A vacancy–fluorine defect pair (Va_{Ge}–F_{i}) in zinc-blende SiGe (space group F-43m) (an ordered alloy, charge -1, spin 1, about Cs symmetry, nucleus: Si with 4 Ge at 2.40 to 2.42 Å, 2.42 Å from the atom with the most spin, mean of 2 alike, the lower in isotropic coupling's size of 2 such) was studied in HSE06 (remark: the isotropic part lacks core polarization), where its A_iso(²⁹Si) equals -11.2 MHz and its silicon-29 dipolar hyperfine coupling constant (A∥ − A_iso)/2 equals -2.58 MHz.
Within HSE06, oxygen-site carbon (C_{O}) in quartz (SiO2) (space group P3221) (charge +1, spin 1/2, about C1 symmetry, nucleus: Si with 4 O at 1.59 to 1.67 Å, 2.84 Å from the atom with the most spin) (remark: this charge is never the stable one; the isotropic part lacks core polarization) is found to have an A_iso(²⁹Si) of 4.19 MHz and a silicon-29 dipolar hyperfine coupling constant (A∥ − A_iso)/2 of 0.70 MHz.
Within DD-PBE0 on HSE06 geometries, nitrogen-site phosphorus (P_{N}) in beta-Si3N4 (charge +1, spin 1/2, on the N site with 3 Si at a mean 1.73 Å, about C3h symmetry, nucleus: Si with 4 N at 1.73 to 1.76 Å, 3.38 Å from the atom with the most spin, mean of 6 alike) (remark: this charge is never the stable one; the isotropic part lacks core polarization) is found to have an A_iso(²⁹Si) of 2.80 MHz and a silicon-29 dipolar hyperfine coupling constant (A∥ − A_iso)/2 of -0.51 MHz.
Within PBEsol on HSE06 geometries, Pt on Si's site in diamond cubic Si (space group Fd-3m) (charge -1, spin 1/2, about C1 symmetry, nucleus: Si with 4 Si at 2.35 to 2.36 Å, 5.97 Å from the atom with the most spin, mean of 2 alike) (remark: not the lowest state that a search found; the ground state is unsure; the isotropic part lacks core polarization) is found to have an A_iso(²⁹Si) of -38.6 MHz and a silicon-29 dipolar hyperfine coupling constant (A∥ − A_iso)/2 of -3.01 MHz.
Within PBEsol on HSE06 geometries, a carbon–vacancy defect pair (C_{N}–Va_{O}) in sinoite (Si2N2O) (charge 0, spin 1/2, about C1 symmetry, nucleus: Si with 2 N at 1.76 to 1.77 Å and 1 C at 1.84 Å, 1.84 Å from the atom with the most spin) (remark: the isotropic part lacks core polarization) is found to have an A_iso(²⁹Si) of 26.0 MHz and a silicon-29 dipolar hyperfine coupling constant (A∥ − A_iso)/2 of 0.86 MHz.
Within HSE06, carbon-site fluorine (F_{C}) in 4H-SiC (4H polytype, charge +2, spin 1/2, on the quasi-cubic site of C, about Cs symmetry, nucleus: Si with 3 C at 1.82 to 1.84 Å, with the most spin, mean of 2 alike) (remark: this charge is never the stable one; the isotropic part lacks core polarization) is found to have an A_iso(²⁹Si) of -96.7 MHz and a silicon-29 dipolar hyperfine coupling constant (A∥ − A_iso)/2 of -31.4 MHz.